{"formula": "triclinic O29 V12", "sg": "P1̄, no. 2", "xc": "r2SCAN+U", "electron m* (∥ a) [m_e]": 0.88}
{"formula": "triclinic Hg1 I3 Pu1", "sg": "P1̄, no. 2", "xc": "r2SCAN+rVV10", "electron m* (∥ a) [m_e]": 8.2}
{"formula": "monoclinic HgC₄N₃H₅Cl₂", "sg": "P2₁/m, no. 11", "xc": "r2SCAN+rVV10", "effective electron mass along a* [m_e]": 0.81, "effective mass of electrons along the crystallographic c axis [m_e]": 1.2, "electron effective mass along [010] [m_e]": 1.6}
{"formula": "α-Na₂PtO₃", "xc": "r2SCAN", "electron m* (∥ a) [m_e]": 1.5, "effective mass of electrons along the ab-plane normal [m_e]": 2.1, "electron effective mass along [010] [m_e]": 2.5}
{"formula": "Rb2Zn3S4", "sg": "Ibam", "xc": "r2SCAN", "electron m* (∥ a) [m_e]": 0.27, "electron effective mass along [010] [m_e]": 0.28, "effective mass of electrons along the crystallographic c axis [m_e]": 0.29}
{"formula": "orthorhombic Ba2 Cd1 Se3", "sg": "Pnma, no. 62", "xc": "r2SCAN+rVV10", "electron effective mass along [010] [m_e]": 0.20, "electron m* (∥ a) [m_e]": 0.32, "effective mass of electrons along the crystallographic c axis [m_e]": 0.42}
{"formula": "BaSr3Zr4Se12", "sg": "Pm", "xc": "r2SCAN+rVV10", "electron effective mass along [010] [m_e]": 0.33, "effective electron mass at 6° to the a direction [m_e]": 0.94, "electron effective mass at 6° from the normal to the ab plane [m_e]": 1.6}
{"formula": "triclinic Cu1 K1 O8 S2", "sg": "P1̄, no. 2", "xc": "r2SCAN", "effective mass of electrons at an angle of 30° to [11̄1] [m_e]": 5.2, "effective mass of electrons at an angle of 8° to [111̄] [m_e]": 21}
{"formula": "RbNa2As", "sg": "Pmmn", "xc": "r2SCAN+rVV10", "electron m* (∥ a) [m_e]": 0.12, "effective mass of electrons along the crystallographic c axis [m_e]": 0.12, "electron effective mass along [010] [m_e]": 0.15}
{"formula": "triclinic Rb1 Sb2 Se4", "sg": "P1̄, no. 2", "xc": "r2SCAN+rVV10", "effective electron mass at 18° to the a direction [m_e]": 0.25, "me* at 8° from the (010) plane normal [m_e]": 1.9, "me* (12° from [001]) [m_e]": 2.5}
{"formula": "tetragonal H8 Mn1 Na3", "sg": "I4̄2m, no. 121", "xc": "r2SCAN", "me* (∥ ab) [m_e]": 1.2, "effective mass of electrons along the crystallographic c axis [m_e]": 1.1}
{"formula": "rhombohedral P2 Se6 Sr2", "sg": "R3̄, no. 148", "xc": "r2SCAN+rVV10", "me* (∥ ab) [m_e]": 1.4, "effective mass of electrons along the crystallographic c axis [m_e]": 1.1}